* wurtzite GaN alloyed with Gd at 33.3% of the cation sites, (0001) film at 0% biaxial strain, one quasi-random Ga32Gd16N48 cell, uniform polarization reversal through the layered hexagonal structure: r2SCAN+rVV10 (remark: not checked against measurements) ferroelectric switching barrier 353.4 meV per formula unit, energy difference between the reversed and initial states at fixed dopant positions 0.9 meV per formula unit
* beryllium- and silicon-codoped wurtzite AlN, with 16.7% and 16.7% of cation sites occupied, respectively, stress-free, one quasi-random Al32Be8Si8N48 cell, uniform polarization reversal through the layered hexagonal structure: DFT-r2SCAN (remark: not checked against measurements) ferroelectric switching barrier 315.3 meV per formula unit, energy difference between the reversed and initial states at fixed dopant positions 0.1 meV per formula unit, switched charge density along c divided by two (P_s) 141.9 μC/cm²
* vacancy-compensated, anion-doped Pca2₁ ZrO2 with N on 3.12% of anion sites and 1.56% of O sites empty, (111) film at +2% biaxial strain, Zr32O61N2 cell, uniform polarization reversal with the polar and spacer layers swapping roles: DFT-PBEsol (remark: not checked against measurements) ferroelectric switching barrier 37.6 meV per formula unit, energy difference between the reversed and initial states at fixed dopant positions 27.7 meV per formula unit, switched charge density along c divided by two (P_s) 46.0 μC/cm²
* polar Pca2₁ phase of ZrO2 with 6.25 cat.% Sc and 6.25 cat.% V, stress-free, one quasi-random Zr28Sc2V2O64 cell, lowest unconstrained path found for polarization reversal in 32 formula units: DFT-r2SCAN (remark: not checked against measurements) ferroelectric switching barrier 6.2 meV per formula unit
* Pca2₁ HfO2 with 6.25% Ce on the cation sites, (001) film at +1% biaxial strain, one quasi-random Hf30Ce2O64 cell, lowest unconstrained path found for polarization reversal in 32 formula units: DFT-PBEsol (remark: not checked against measurements; its saddle is one of uniform reversal) ferroelectric switching barrier 28.6 meV per formula unit
* polar orthorhombic (Pca21) Hf0.5Zr0.5O2 with Ca on 6.25% of the cation sites and compensating vacancies on 3.12% of the O sites, (111) film at +2% biaxial strain, one quasi-random Hf15Zr15Ca2O62 cell, uniform polarization reversal with oxygen crossing the cation planes, through Pbcm: DFT-PBEsol (remark: not checked against measurements) ferroelectric switching barrier 147.4 meV per formula unit, energy difference between the reversed and initial states at fixed dopant positions -0.9 meV per formula unit, switched charge density along c divided by two (P_s) 67.1 μC/cm²
* polar Pca2₁ phase of HfO2 with 12.5 cat.% Al and 6.25 cat.% W, stress-free, one quasi-random Hf26Al4W2O64 cell, lowest unconstrained path found for polarization reversal in 32 formula units: DFT (LDA) (remark: not checked against measurements; the path passes a structure below both polar states; its saddle is one of uniform reversal) ferroelectric switching barrier 5.8 meV per formula unit
* magnesium- and zirconium-codoped wurtzite AlN, with 16.7% and 16.7% of cation sites occupied, respectively, (0001) film at -1% biaxial strain, one quasi-random Al32Mg8Zr8N48 cell, uniform polarization reversal through the layered hexagonal structure: r2SCAN+rVV10 (remark: not checked against measurements) ferroelectric switching barrier 322.5 meV per formula unit, energy difference between the reversed and initial states at fixed dopant positions -5.9 meV per formula unit, switched charge density along c divided by two (P_s) 121.0 μC/cm²
* wurtzite-phase Zn0.67Mg0.33O in which sulfur occupies 2.08% of the anion positions, stress-free, one quasi-random Zn32Mg16O47S cell, lowest unconstrained path found for polarization reversal in 48 formula units: HSE06 on r2SCAN+rVV10 geometries (remark: not checked against measurements; its saddle is one of uniform reversal) ferroelectric switching barrier 81.2 meV per formula unit
* polar orthorhombic (Pca21) ZrO2 with Ca on 6.25% of the cation sites and Mo on 6.25% of the cation sites, stress-free, one quasi-random Zr28Ca2Mo2O64 cell, uniform polarization reversal with the polar and spacer layers swapping roles: HSE06 on r2SCAN+rVV10 geometries (remark: not checked against measurements) ferroelectric switching barrier 15.7 meV per formula unit
* wz-Al0.75Sc0.25N with Zr and compensating vacancies on 6.25% and 2.08% of the cation lattice sites, respectively, (0001) film at +1% biaxial strain, one quasi-random Al32Sc12Zr3N48 cell, lowest unconstrained path found for polarization reversal in 48 formula units: HSE06 on r2SCAN+rVV10 geometries (remark: not checked against measurements) ferroelectric switching barrier 44.2 meV per formula unit
* magnesium- and tin-codoped wurtzite GaN, with 25% and 25% of cation sites occupied, respectively, stress-free, one quasi-random Ga24Mg12Sn12N48 cell, uniform polarization reversal through the layered hexagonal structure: r2SCAN+rVV10 (remark: not checked against measurements) ferroelectric switching barrier 281.0 meV per formula unit, energy difference between the reversed and initial states at fixed dopant positions 5.6 meV per formula unit, switched charge density along c divided by two (P_s) 121.5 μC/cm²
* polar orthorhombic (Pca21) HfO2 with La on 6.25% of the cation sites and compensating vacancies on 1.56% of the O sites, (111) film at +2% biaxial strain, one quasi-random Hf30La2O63 cell, uniform polarization reversal with oxygen crossing the cation planes, through Pbcm: DFT-PBEsol (remark: not checked against measurements) ferroelectric switching barrier 159.8 meV per formula unit, energy difference between the reversed and initial states at fixed dopant positions -0.3 meV per formula unit, switched charge density along c divided by two (P_s) 70.0 μC/cm²
* Pca2₁ HfO2 with 12.5% Ce on the cation sites, (111) film at +2% biaxial strain, one quasi-random Hf28Ce4O64 cell, uniform polarization reversal with oxygen crossing the cation planes, through Pbcm: DFT (LDA) (remark: not checked against measurements) ferroelectric switching barrier 172.4 meV per formula unit, energy difference between the reversed and initial states at fixed dopant positions -7.5 meV per formula unit, switched charge density along c divided by two (P_s) 74.3 μC/cm²
* polar Pca2₁ phase of ZrO2 with 6.25 cat.% La and 3.12 cat.% W, stress-free, one quasi-random Zr29La2WO64 cell, uniform polarization reversal with oxygen crossing the cation planes, through Pbcm: HSE06 on r2SCAN+rVV10 geometries (remark: not checked against measurements) ferroelectric switching barrier 154.8 meV per formula unit
* polar orthorhombic (Pca21) HfO2 with Mg on 6.25% of the cation sites and compensating vacancies on 3.12% of the O sites, (111) film at 0% biaxial strain, one quasi-random Hf30Mg2O62 cell, lowest unconstrained path found for polarization reversal in 32 formula units: r2SCAN+rVV10 (remark: not checked against measurements) ferroelectric switching barrier 38.7 meV per formula unit
* boron- and gadolinium-codoped wurtzite AlN, with 12.5% and 12.5% of cation sites occupied, respectively, stress-free, one quasi-random Al36B6Gd6N48 cell, uniform polarization reversal through the layered hexagonal structure: DFT-PBEsol (remark: not checked against measurements) ferroelectric switching barrier 253.0 meV per formula unit, energy difference between the reversed and initial states at fixed dopant positions -17.4 meV per formula unit
* noncentrosymmetric orthorhombic Pca2₁ polymorph of ZrO2, (011) film at -1% biaxial strain, uniform polarization reversal with the polar and spacer layers swapping roles: DFT-PBEsol (remark: not checked against measurements) ferroelectric switching barrier 39.5 meV per formula unit, switched charge density along c divided by two (P_s) 56.6 μC/cm²
* polar Pca2₁ phase of ZrO2 with 3.12 cat.% Ge and 3.12 cat.% Ti, stress-free, one quasi-random Zr30GeTiO64 cell, uniform polarization reversal through the tetragonal structure: HSE06 on r2SCAN+rVV10 geometries (remark: not checked against measurements) ferroelectric switching barrier 24.1 meV per formula unit
* wurtzite AlN with Zn on 8.33% of the cation sites and Hf on 8.33% of the cation sites, (0001) film at -3% biaxial strain, one quasi-random Al40Zn4Hf4N48 cell, uniform polarization reversal through the layered hexagonal structure: DFT-PBEsol (remark: not checked against measurements) ferroelectric switching barrier 553.2 meV per formula unit, energy difference between the reversed and initial states at fixed dopant positions 5.0 meV per formula unit, switched charge density along c divided by two (P_s) 141.4 μC/cm²
* ZrO2:(Sc,Cl) in the polar Pca2₁ phase, 6.25% cation-site Sc and 3.12% anion-site Cl, stress-free, one quasi-random Zr30Sc2O62Cl2 cell, uniform polarization reversal with oxygen crossing the cation planes, through Pbcm: HSE06 on r2SCAN+rVV10 geometries (remark: not checked against measurements) ferroelectric switching barrier 136.1 meV per formula unit
* wurtzite GaN with Sr on 4.17% of the cation sites and Zr on 4.17% of the cation sites, stress-free, one quasi-random Ga44Sr2Zr2N48 cell, uniform polarization reversal through the layered hexagonal structure: DFT-PBEsol (remark: not checked against measurements) ferroelectric switching barrier 403.0 meV per formula unit, energy difference between the reversed and initial states at fixed dopant positions 6.3 meV per formula unit, switched charge density along c divided by two (P_s) 128.3 μC/cm²
* wurtzite AlN with Ca on 8.33% of the cation sites and Hf on 8.33% of the cation sites, (0001) film at -2% biaxial strain, one quasi-random Al40Ca4Hf4N48 cell, lowest unconstrained path found for polarization reversal in 48 formula units: DFT-PBEsol (remark: not checked against measurements) ferroelectric switching barrier 77.1 meV per formula unit
* polar orthorhombic (Pca21) Hf0.25Zr0.75O2 with Al on 6.25% of the cation sites and compensating vacancies on 1.56% of the O sites, stress-free, one quasi-random Zr23Hf7Al2O63 cell, lowest unconstrained path found for polarization reversal in 32 formula units: HSE06 on r2SCAN+rVV10 geometries (remark: not checked against measurements) ferroelectric switching barrier 25.1 meV per formula unit
* polar orthorhombic (Pca21) HfO2 with Y on 12.5% of the cation sites and compensating vacancies on 3.12% of the O sites, (111) film at +2% biaxial strain, one quasi-random Hf28Y4O62 cell, uniform polarization reversal with oxygen crossing the cation planes, through Pbcm: r2SCAN+rVV10 (remark: not checked against measurements) ferroelectric switching barrier 196.4 meV per formula unit, energy difference between the reversed and initial states at fixed dopant positions 20.1 meV per formula unit, switched charge density along c divided by two (P_s) 72.9 μC/cm², spontaneous polarization P_s perpendicular to the film plane 41.2 μC/cm²
* polar Pca2₁ phase of ZrO2 with 6.25 cat.% La and 6.25 cat.% Nb, (001) film at -2% biaxial strain, one quasi-random Zr28La2Nb2O64 cell, uniform polarization reversal with oxygen crossing the cation planes, through Pbcm: DFT (LDA) (remark: not checked against measurements) ferroelectric switching barrier 106.4 meV per formula unit, energy difference between the reversed and initial states at fixed dopant positions 0.9 meV per formula unit, switched charge density along c divided by two (P_s) 68.0 μC/cm²
* polar orthorhombic HfO2 (S.G. 29, Pca21), 3.12% O site vacancies, uncompensated, (111) film at +2% biaxial strain, Hf32O62 cell, uniform polarization reversal with oxygen crossing the cation planes, through Pbcm: DFT-PBEsol (remark: not checked against measurements) ferroelectric switching barrier 168.4 meV per formula unit, energy difference between the reversed and initial states at fixed dopant positions 0.0 meV per formula unit, switched charge density along c divided by two (P_s) 69.7 μC/cm²
* wurtzite Al0.75Sc0.25N with Mg on 2.08% of the cation sites and Hf on 2.08% of the cation sites, stress-free, one quasi-random Al34Sc12HfMgN48 cell, lowest unconstrained path found for polarization reversal in 48 formula units: DFT (LDA) (remark: not checked against measurements) ferroelectric switching barrier 68.2 meV per formula unit
* polar orthorhombic (Pca21) Hf0.25Zr0.75O2 with La on 12.5% of the cation sites and compensating vacancies on 3.12% of the O sites, stress-free, one quasi-random Zr21Hf7La4O62 cell, lowest unconstrained path found for polarization reversal in 32 formula units: DFT-PBEsol (remark: not checked against measurements; the polar phase is strongly distorted) ferroelectric switching barrier 60.5 meV per formula unit
* sodium- and indium-codoped wurtzite ZnO, with 4.17% and 4.17% of cation sites occupied, respectively, stress-free, one quasi-random Zn44Na2In2O48 cell, lowest unconstrained path found for polarization reversal in 48 formula units: DFT-PBEsol (remark: not checked against measurements) ferroelectric switching barrier 52.5 meV per formula unit
* wurtzite Al0.67Sc0.33N with Y on 16.7% of the cation sites, (0001) film at +2% biaxial strain, one quasi-random Al24Sc16Y8N48 cell, uniform polarization reversal through the layered hexagonal structure: DFT-PBEsol (remark: not checked against measurements) ferroelectric switching barrier 61.7 meV per formula unit, energy difference between the reversed and initial states at fixed dopant positions 1.0 meV per formula unit
* polar orthorhombic (Pca21) Hf0.5Zr0.5O2, (011) film at -2% biaxial strain, one quasi-random Hf16Zr16O64 cell, uniform polarization reversal with oxygen crossing the cation planes, through Pbcm: r2SCAN+rVV10 (remark: not checked against measurements) ferroelectric switching barrier 138.3 meV per formula unit, switched charge density along c divided by two (P_s) 65.6 μC/cm², spontaneous polarization P_s perpendicular to the film plane 47.2 μC/cm²